Formula; Space group; Method; Atomic volume [A^3/atom]
In2PCl; P-6m2; rev-vdW-DF2; 34
BaSrIrO4; I4mm; GGA-PBEsol; 14